First-principles data

According to DFT (PBEsol), the (100) face of ZrCoCu2 (I4/mmm) (slab thickness = 3.6 Å) has a DOS within ~0.2 eV of EF of 1.011 states/eV per atom.
According to MS1, a neutral Cr vacancy (V_{Cr}) in MgMnCr4Se8 (F-43m) (28-atom simulation cell, with respect to the elemental phases) (remark: doubtful: it includes the strain energy of another functional's geometry) has a formation energy of 4.07 eV.
According to r²SCAN+rVV10, Mg7AgSi4 (Cm) (far pair) (remark: doubtful: it includes the strain energy of another functional's geometry) has an energy of the pair relative to the two isolated defects of 0.046 eV.
According to HSE06 hybrid DFT, Ti5C2N3 (Immm) has a V/N of 9.6 Å³/atom.
At the r2SCAN meta-GGA level, Rh substituting for Ir (Rh_{Ir}) (site 2 of 2) in Ti6Ir7Al16 (Fm-3m) (site fraction 1/7) shows a unit-cell parameter a of 12.08 angstrom, an average bond length at the dopant site (8 nearest neighbors) of 2.557 angstrom and a change in average atomic volume of -0.090 %.
According to DFT (PBEsol), Au substituting for Cu (Au_{Cu}) (next to 6 Pd and 2 Pt) in PtPd5Cu6 (C2/m) (site fraction 1/18) has an energy of substitution of 0.38 eV.
According to MACE-MPA-0 (machine-learned potential), a neutral Ba vacancy (12-fold site) in Ba3Er2O5Cl2 (I4/mmm) (24-atom cell, from the pure elements) has a formation energy of 4.76 eV.
At the HSE06 hybrid DFT level, the (100) surface of Ba4AsBr5 (Immm) (4.9 Å film) shows a calculated direct band gap of 2.303 eV.
According to DFT (PBEsol), the (100) face of Cu2InAlSe4 (I-42m) (slab thickness = 5.7 Å) has a valence band maximum below the vacuum level of 4.97 eV.
At the r2SCAN meta-GGA level, the (010) face of BaCaFeN2 (C2/m) (slab thickness = 4.9 Å) (remark: not the ground state) shows a DOS within ~0.2 eV of EF of 0.148 states/eV per atom, a degree of spin polarisation around EF of 97.57 % and a largest atomic spin magnetic moment of 2.117 μB.
At the r2SCAN meta-GGA level, a (001) surface slab of HfCoAl2 (about 13 Å thick, orientation given in the ordered crystal's axes, with tin in place of the outermost aluminum) shows a calculated E_gap of 0.00 eV.
At the HSE06 hybrid DFT level, Sc5InAl2 (I4/mcm) shows a DOS within ~0.4 eV of EF of 0.660 states/eV per atom.
At the HSE06 hybrid DFT level, a neutral In-on-Al antisite (next to 4 Sb) in In2AlPSb2 (P3m1) (48-atom cell, from the pure elements) (remark: doubtful: it includes the strain energy of another functional's geometry) shows a formation energy of 0.21 eV.
At the r2SCAN meta-GGA level, Y2ScN3 (Immm) shows a calculated largest energy gap near the Fermi level of 0.497 eV and a calculated occupied-unoccupied gap of 0.497 eV.
At the r2SCAN meta-GGA level, a neutral Mg vacancy (V_{Mg}) in MgAu3Cu (C2/c) (supercell of 30 atoms) shows an average outward movement of the atoms coordinating the defect site of -0.056 angstrom and a displacement d_max of the most displaced host atom of 0.119 angstrom.
At the r2SCAN meta-GGA level, Ba8N4BrClI2 (P2/m) shows an E_f of -1.46 eV/atom.
At the HSE06 hybrid DFT level, the (110) face of potassium tribromide (KBr3) (P-1) (slab thickness = 10.9 Å) shows an EA of 4.30 eV.
At the WC level, the (010) face of Na4LiI5 (Immm) (slab thickness = 12.7 Å) shows a calculated E_gap of 3.96 eV.
According to HSE06 hybrid DFT, the (11-20) surface of ZrNiSi (P63mc) (6.0 Å film) has a calculated E_gap of 0.00 eV.
According to r2SCAN meta-GGA, dizirconium silicide (Zr2Si) (I4/mcm) has a DOS within ~0.4 eV of EF of 0.527 states/eV per atom.
According to HSE06 hybrid DFT, a neutral Pb vacancy (site 3 of 4) in Pb7SeTe6 (I4/mmm) (28-atom cell, from the pure elements) (remark: doubtful: it includes the strain energy of another functional's geometry) has a formation energy of 1.72 eV.
At the DFT-LDA level, a neutral Se vacancy in BiSeO3Cl (P212121) (24-atom cell) shows a net μ_spin per cell of 2 μB and a largest atomic spin magnetic moment of 1.042 μB.
According to r2SCAN meta-GGA, Ca substituting for Sc (next to 5 Cl and 1 Co) in Sc7CoCl12 (R-3) (1 in 14) has an energy of substitution of -0.12 eV.
According to HSE06 hybrid DFT, Zr substituting for Sc (Zr_{Sc}) (site 2 of 2) in Y2Sc2GaN5 (R3m) (site fraction 1/6) (remark: doubtful: it includes the strain energy of another functional's geometry) has an energy of substitution of -0.02 eV.